At the HSE06 level, ordered Mg₀.₅Hg₀.₂₅Zn₀.₂₅S in Cm (+1.5% biaxial strain in the (010) plane) shows a computed direct band gap of 2.297 eV, a median of the optical transition energies of 7.390 eV, a strain energy of 3.255 meV atom⁻¹ and a ⟨σ_∥⟩ (tension positive) of 1.592 GPa.
At the PBEsol level, NbW₂AlC₂ in P6₃/mmc (remark: doubtful: the average over energy may be far from the value at the Fermi level itself, and can even change the other way) shows an average DOS within approximately ±0.4 eV of the Fermi level of 0.510 states/eV per atom.
According to LDA, TaNbC2 in P-6m2 (at 10 GPa) has an average DOS within approximately ±0.2 eV of the Fermi level of 0.393 states/eV per atom and a ⟨v_F⟩ of 4.569 10⁵ m/s.
At the r²SCAN level, Hf₆CN₂ in P3̄1m (-1.5% biaxial strain in the (10-10) plane, other dimensions held) shows an average DOS within approximately ±0.2 eV of the Fermi level of 0.776 states/eV per atom, a strain energy of 10.15 meV atom⁻¹ and a ⟨σ_∥⟩ (tension positive) of -7.053 GPa.
At the PET-OMat-S (machine-learned potential) level, Ce₂AgAuSi₂ in P3m1 (-1.5% uniaxial strain along [1-100]) shows a strain energy of 1.755 meV atom⁻¹ and a uniaxial stress σ (positive in tension) of -1.654 GPa.
According to r2SCAN-L, TiVMo₂O₆ in R3 (remark: doubtful: the run may have ended in a false, metastable or unconverged electronic or spin state) has an average DOS within approximately ±0.2 eV of the Fermi level of 0.431 states/eV per atom, a spin polarization near the Fermi level of -28.18 % and a maximum local spin moment of 1.561 μB.
According to TM, LaCoPb in P4/nmm has an average DOS within approximately ±0.2 eV of the Fermi level of 0.741 states/eV per atom, a spin polarization near the Fermi level of -16.18 % and a maximum local spin moment of 1.388 μB.
According to PET-OMat-S (machine-learned potential), ordered Sn₀.₄Ge₀.₃Si₀.₃ in Imm2 (-4.5% biaxial strain in the (001) plane, other dimensions held) has a strain energy of 45.75 meV atom⁻¹ and a ⟨σ_∥⟩ (tension positive) of -6.553 GPa.
According to OFR2, TaTiNbW₄Cr in R3̄m (R-3m order with 0% unlike pairs) (remark: doubtful: it includes the strain energy of another functional's geometry) has a relative energy E_rel (reference: R3m ordering) of 0.485 meV atom⁻¹.
At the rev-vdW-DF2 level, PdAu₂F₅ in C2/m (+2% uniaxial strain along [100]) shows a strain energy of 2.291 meV atom⁻¹ and a uniaxial stress σ (positive in tension) of 2.142 GPa.
According to PBEsol, VTaS₄ in P1̄ has a bulk modulus K of 84 GPa.
According to LDA, HfTiVN₄ in Cmc2₁ (remark: doubtful: it includes the strain energy of another functional's geometry) has an E_form of -1.71 eV atom⁻¹.
According to PBEsol, SrNi2Ga2 in I4/mmm has an E_form of -0.39 eV atom⁻¹.
According to r²SCAN, Pb₇Si₂C₃ in Cm has an E_form of 0.94 eV atom⁻¹.
According to LDA, MgCdGe in F-43m has a Voigt–Reuss–Hill shear modulus of 23.26 GPa, an E_VRH of 61.81 GPa, a second-order elastic constant C11 of 90.94 GPa, a second-order elastic constant C12 of 44.64 GPa, a second-order elastic constant C44 of 23.34 GPa and a VRH Poisson's ratio of 0.329.
According to r2SCAN0, MgPb₃S₂SeTe in I4mm (+1.6% uniaxial strain along [110]) has a computed direct band gap of 2.078 eV and a median of the optical transition energies of 4.557 eV.
At the LDA level, PtIrCu₂Al₂ in Fmm2 shows an E_form of -0.14 eV atom⁻¹.
At the mBJ level, Cs₂BaClI₃ in Immm (remark: doubtful) shows a directionally averaged hole effective mass (harmonic mean) of 4.029 m_0.
At the HSE06 level, LaCuO3 in R-3c shows an average DOS within approximately ±0.4 eV of the Fermi level of 0.178 states/eV per atom.
At the PBEsol level, GaAl₂B₂As₅ in R3m shows an E_form of -0.03 eV atom⁻¹.
At the PBEsol level, Ti₂CrN₃ in I4/mmm (-0.75% biaxial strain in the (001) plane) shows an average DOS within approximately ±0.2 eV of the Fermi level of 0.344 states/eV per atom, a spin polarization near the Fermi level of -15.31 %, a maximum local spin moment of 2.013 μB, a magnetocrystalline anisotropy energy E_MCA (positive favors an easy axis) of 0.028 meV atom⁻¹, a magnetocrystalline anisotropy energy density (positive for an easy axis) of 0.507 MJ/m³ and an orbital moment m_orb of the most strongly magnetic element of -0.036 μB.
According to r2SCAN+D3(BJ), Ti₂Cu₃ in P4/nmm (+2.4% biaxial strain in the (001) plane) has an average DOS within approximately ±0.2 eV of the Fermi level of 0.339 states/eV per atom, a spin polarization near the Fermi level of -6.26 %, a maximum local spin moment of 0.315 μB, a strain energy of 11.33 meV atom⁻¹ and a ⟨σ_∥⟩ (tension positive) of 5.662 GPa.
At the HSE12s level, RhLi₇ in Fm3̄m shows an average DOS within approximately ±0.2 eV of the Fermi level of 0.345 states/eV per atom.
At the r²SCAN level, Sc₂Ni₉Ga in P4/mmm (remark: doubtful) shows a Voigt–Reuss–Hill shear modulus of 81.92 GPa, an E_VRH of 212.3 GPa, a second-order elastic constant C11 of 249.4 GPa, a second-order elastic constant C12 of 126.0 GPa, a second-order elastic constant C13 of 144.2 GPa and a second-order elastic constant C33 of 233.7 GPa.
According to SevenNet-l3i5 (machine-learned potential), NaIn₃P₂Te₂ in P4̄m2 (remark: doubtful: the cell is unstable against strain in DFT) has a second-order elastic constant C44 of 4.31 GPa, a VRH Poisson's ratio of 0.365, a longitudinal sound velocity v_l (polycrystalline) of 3.227 km/s, a polycrystalline shear wave velocity of 1.486 km/s and a Debye temperature from elastic wave velocities of 156.4 K.
At the SevenNet-l3i5+D3(BJ) (machine-learned potential) level, C16H22Br6F2Sb2Sn in P-1 shows a mean atomic volume of 13.4 Å3/atom.
At the SevenNet-0 (machine-learned potential) level, Zr₃NbFe₂ in P4/mmm (on the lattice of Ti3NbFe2) shows a bulk modulus K of 339 GPa.
According to PBEsol, Sc₂TaCo in Imm2 (+2% biaxial strain in the (010) plane, other dimensions held) has an average DOS within approximately ±0.2 eV of the Fermi level of 0.948 states/eV per atom, a ⟨v_F⟩ of 2.511 10⁵ m/s, a strain energy of 10.80 meV atom⁻¹ and a ⟨σ_∥⟩ (tension positive) of 4.676 GPa.
At the LDA level, Ti₂NbCoSi₄ in Pmmm shows a mean atomic volume of 13.3 Å3/atom.
According to HSE06, Ga₆P₂AsSb₃ in P3m1 (remark: doubtful: the gap is so narrow that the bands may be inverted) has an effective mass of electrons of 0.06 m_0.
According to r²SCAN, FeAg2 in Pnma has an average DOS within approximately ±0.4 eV of the Fermi level of 0.498 states/eV per atom, a spin polarization near the Fermi level of -52.64 % and a maximum local spin moment of 2.965 μB.
At the TM level, BaNi₃ in R3̄m (+3% biaxial strain in the (0001) plane) shows an average DOS within approximately ±0.2 eV of the Fermi level of 1.006 states/eV per atom and a ⟨v_F⟩ of 2.634 10⁵ m/s.